crystal & space group & system & functional & isotropic ¹⁴N hyperfine coupling a [MHz] & axial ¹⁴N hyperfine coupling b (A∥ = a + 2b) [MHz] & net spin on the atom (in its Voronoi cell) [electrons] \\
\hline
wurtzite AlN & P63mc & O on N's site next to Sc on Al's site, charge 0, spin 1/2, about C1 symmetry, nucleus: N with 4 Al at 1.87 to 1.90 Å, 3.57 Å from the atom with the most spin & DD-PBE0 on HSE06 geometries & 32.6 & 2.25 & 0.060 \\